DFT results

Nb6GaSb (space group Pm-3, No. 200) (1/1 superlattice) was studied in DFT (PBE), where its energy of formation equals -0.22 eV/atom.